Calculated properties

compound; system; method; remark; result
α-cristobalite SiO₂(101) surface with 4.9 single silanol groups per nm²; "C atom (in C8H19HfN2O2; bonded to 3 H and C; C-C 1.53 Å; one of 2 alike) of the adsorbed product of the step O-Hf(NEtMe)3* + AcOH → O-Hf(NEtMe)2(OAc)* + HNEtMe (earlier: Hf(NEtMe)4 binds at O-H and loses NEtMe as HNEtMe), coverage 0.61 × 10¹⁴ cm⁻²"; PBEsol ΔSCF on r2SCAN+rVV10 geometries; "its lab check passed, but had no case like this; the product may have lower forms"; core-level C 1s binding energy (from the vacuum level of the adsorbate-free surface, calibrated to one measured line) 289.68 eV
amorphous HfO₂ bearing 6.7 OH groups per square nanometer; "C atom (in C9H21O3Ti; bonded to H, O and 2 C; one of 3 alike) of the adsorbed product of the step O-H* + Ti(OiPr)4 → O-Ti(OiPr)3* + iPrOH, coverage 0.84 × 10¹⁴ cm⁻²"; r2SCAN ΔSCF on r2SCAN+rVV10 geometries; "its lab check passed, but had no case like this; one small patch, and a learned potential made the glass; the product may have lower forms"; core-level C 1s binding energy (from the vacuum level of the adsorbate-free surface, calibrated to one measured line) 290.76 eV
bare TiN (100) substrate; "C atom (in CO; bonded to O, and to Ti of the surface) of the adsorbed product of the step W(CO)6 → W(CO)5* + CO*, coverage 0.86 × 10¹⁴ cm⁻²"; PBEsol ΔSCF on r2SCAN+rVV10 geometries; "its lab check passed, but had no case like this; the program warned about the relaxation's electronic state; the product may have lower forms"; core-level C 1s binding energy (from the Fermi level, calibrated to one measured line) 285.95 eV
uncovered (100) face of copper; "C atom (in C6H18N3Sn; bonded to 3 H and N; one of 6 alike) of reacted Sn(NMe2)4 (split into C6H18N3Sn (on Cu) and C2H6N (on Cu)), coverage 0.99 × 10¹⁴ cm⁻²"; r2SCAN ΔSCF on r2SCAN+rVV10 geometries; "its lab check passed, but had no case like this; other products may be lower"; core-level C 1s binding energy (from the Fermi level, calibrated to one measured line) 285.36 eV